DFT results

Y6In5Ga (space group Cmmm), (100) surface, 7.8 Å film by HSE06 (remark: doubtful: it includes the strain energy of another functional's geometry) -> surface energy 0.96 J/m²